Computed values

[r2SCAN meta-GGA] InGaZnO4 with an amorphous structure, Ga atom (bonded to 4 O; 3.91 Å from the defect) at interstitial H (charge -1; as H on metal; nearest metals Zn at 1.6 Å, Zn at 1.8 Å, In at 2.7 Å, In at 2.7 Å and Zn at 3.2 Å) (remark: not checked against measurements; a learned potential made the glass; usually not the lowest form at this charge; includes a lasting rearrangement of the glass; without the cell's charged background, about 0.2 eV higher per unit of positive charge; with the core hole its sign may differ): initial-state gallium 1s core-electron binding energy minus its mean value in the film without defects = -0.23 eV, defect-induced initial-state shift in the Ga 1s binding energy of the same atom = 0.00 eV